DFT results

With r2SCAN+rVV10, we obtain for the (001) surface of La5SbAs4 in P4/nmm a surface energy of 0.61 J/m2.
Calculations on hexagonal Cs2Mg2(SO4)3 in P63 with DD-r2SCANH with spin-orbit coupling yield an excess of the least direct gap over the band gap by DD-r2SCANH of 0.00 eV.
Calculations on ZnTe, doped with 10^19.8 cm⁻³ P, grown at 1000 °C with anion share 0.3 with VASP (PBEsol with hybrid band edges) yield a log10 of the holes per cm³ of 19.75, an acceptor level of 0.0447 eV, a log10 of the compensating charge per cm³ of 18.81 and a supersaturation of 0.244 eV.
With r2SCAN, we obtain for monoclinic RaPdTl in C2/m a volume of 30.7 Å³/atom.
With r2SCAN, we obtain for rhombohedral Pb5Sn4Te10 in R-3m a volume of 34.1 Å³/atom.
Calculations on NaErCl4 in P2/c with r2SCAN yield a volume of 26.9 Å³/atom.
With r2SCAN, we obtain for the (100) surface of Ag11Sb in Cmcm a work function of 4.45 eV.
With r2SCAN, we obtain for tetragonal ZrPd5Ga2 in I4/mmm a formation energy of -0.73 eV/atom.
Calculations on the (10-10) facet of hexagonal ZrMoP in P-62m with PBE yield a surface energy of 2.20 J/m2.
Calculations on tetragonal Pd6P in I4/mmm with r2SCAN yield a calculated band gap of 0.00 eV.
With r2SCAN+rVV10, we obtain for orthorhombic CrTh2N3 in Immm a volume of 14.5 Å³/atom.
With r2SCAN+rVV10, we obtain for monoclinic Al2Te3 in Cc a volume of 32.0 Å³/atom.
With learned potential, on a structure that it relaxed and DFT didn't, we obtain for the (10-12) facet of hexagonal LaNiP in P63/mmc an adsorption energy of H by a learned potential, which relaxed the structure of -0.90 eV and an adsorption energy of CH3 by a learned potential, which relaxed the structure of -0.19 eV.
With our DFT code (PBEsol), we obtain for Si: silicon with 2 B and 1 N added, and 2 Si removed, in charge state −1, structure 0fd431 an energy from the start of 0.03 eV.
With r2SCAN, we obtain for AcCo2Ge2 in I4/mmm a largest atomic moment of 1.16 μB, a magnetisation of 0.00 T, a size of the spin polarisation at Fermi level of 0.0 % and a lead of parallel spins over the best other order of -16 meV per magnetic atom.
With r2SCAN, we obtain for the (001) facet of orthorhombic SrPtAl in Pnma a work function of 2.51 eV.
Calculations on the (331) facet of half-Heusler LiCdAs in F-43m with r2SCAN+rVV10 yield a surface energy of 0.70 J/m2.
With HSE06 with PBE spin-orbit shift and PBE potential alignment, we obtain for the cation-first junction between In4PAs3 and underlying AlGa3Sb4 held at −1% strain (remark: positive if it keeps its carrier in the second material) a valence band offset of 0.590 eV and a conduction band offset of -0.899 eV.
With r2SCAN, we obtain for KLi4Nb5O10 in P-6m2 a formation energy of -2.54 eV/atom.
Calculations on orthorhombic Rb2Pd3S4 in Fmmm with HSE06 yield a calculated band gap of 2.19 eV.
Calculations on orthorhombic LiSiBO4 in C2221 with r2SCAN yield a formation energy of -2.72 eV/atom.
Calculations on monoclinic YSnF7 in P21/c with r2SCAN yield a formation energy of -3.52 eV/atom.
With r2SCAN, we obtain for Ba2ScSbO6 in Fm-3m a volume of 13.9 Å³/atom.
Calculations on a 0.7 µm AlAs film with a doping density of 1 × 10^15 cm^-3 with PBE bands matched to HSE06, with golden-rule ionisation and PBE phonon scattering in an energy-diffusion equation yield a field at which holes ionise 10⁴ times per cm of 0.537 MV/cm.